With DD-r2SCAN, we obtain for Al on Hf's site next to W on Hf's site in monoclinic HfO2 (P21/c) (in its lowest form at each charge) (remark: the supercell may bias an open shell's anisotropy; not checked against measurements) a minimum eigenvalue of the elastic dipole tensor P(q = -1), electron chemical potential at the VBM (positive for a defect that expands the host) of -20.7 eV, a P$_{2}$ (principal elastic dipole components ordered P$_{1}$ ≤ P$_{2}$ ≤ P$_{3}$, positive = expansive), q = -1, E$_{F}$ = E$_{VBM}$ of -6.6 eV and a largest eigenvalue of the defect force-dipole tensor at charge -1, with the Fermi level at the valence band edge (positive when the defect expands the lattice) of -5.3 eV.
Calculations on a pair made of a Cl-on-O substitution and a Ga-on-Zr substitution (Cl$_{O}$–Ga$_{Zr}$) in monoclinic zirconia (in its lowest form at each charge) with r2SCAN meta-GGA (remark: not checked against measurements) yield a minimum eigenvalue of the elastic dipole tensor P(q = -2), electron chemical potential at the VBM (positive for a defect that expands the host) of 7.2 eV, a P$_{2}$ (principal elastic dipole components ordered P$_{1}$ ≤ P$_{2}$ ≤ P$_{3}$, positive = expansive), q = -2, E$_{F}$ = E$_{VBM}$ of 12.8 eV and a largest eigenvalue of the defect force-dipole tensor at charge -2, with the Fermi level at the valence band edge (positive when the defect expands the lattice) of 13.9 eV.
Calculations on C on Al's site next to Zn on Al's site in alpha-Al2O3 (R-3c) (in its lowest form at each charge) with DD-r2SCAN (remark: the supercell may bias an open shell's anisotropy; not checked against measurements) yield a minimum eigenvalue of the elastic dipole tensor P(q = +1), electron chemical potential at the VBM (positive for a defect that expands the host) of 4.4 eV, a P$_{2}$ (principal elastic dipole components ordered P$_{1}$ ≤ P$_{2}$ ≤ P$_{3}$, positive = expansive), q = +1, E$_{F}$ = E$_{VBM}$ of 6.7 eV and a largest eigenvalue of the defect force-dipole tensor at charge +1, with the Fermi level at the valence band edge (positive when the defect expands the lattice) of 24.9 eV.
Calculations on a pair made of Si on the C site and a vanadium-on-Si substitution in 4H-silicon carbide (in its lowest form at each charge) with DD-r2SCAN (remark: not checked against measurements) yield a minimum eigenvalue of the elastic dipole tensor P(q = +1), electron chemical potential at the VBM (positive for a defect that expands the host) of 7.5 eV, a P$_{2}$ (principal elastic dipole components ordered P$_{1}$ ≤ P$_{2}$ ≤ P$_{3}$, positive = expansive), q = +1, E$_{F}$ = E$_{VBM}$ of 29.3 eV and a largest eigenvalue of the defect force-dipole tensor at charge +1, with the Fermi level at the valence band edge (positive when the defect expands the lattice) of 29.3 eV.
With HSE06 hybrid DFT, we obtain for Cd on Ga's site next to S on N's site in wurtzite GaN (P63mc) (in its lowest form at each charge) (remark: not checked against measurements) a lowest eigenvalue of the elastic dipole tensor in charge state 0 (positive for lattice expansion) of 22.1 eV, a second-largest principal component of the elastic dipole tensor for charge state 0 (positive if the defect expands the lattice) of 25.9 eV and a largest eigenvalue of the defect force-dipole tensor at charge 0 (positive when the defect expands the lattice) of 26.2 eV.
Calculations on a pair made of a substitutional Ga dopant and a substitutional Sb dopant (Ga$_{Si}$–Sb$_{Si}$) in Si (silicon) (in its lowest form at each charge) with HSE06 hybrid DFT yield a lowest eigenvalue of the elastic dipole tensor in charge state 0 (positive for lattice expansion) of 8.5 eV, a second-largest principal component of the elastic dipole tensor for charge state 0 (positive if the defect expands the lattice) of 9.1 eV and a largest eigenvalue of the defect force-dipole tensor at charge 0 (positive when the defect expands the lattice) of 9.1 eV.